Within isotropic Eliashberg theory in r2SCAN, MgScS2 [R-3m] (spin-orbit: if heavy) is found to have a superconducting critical temperature Tc (isotropic Migdal–Eliashberg, r2SCAN, with any spin–orbit coupling correction) of 0.2 K.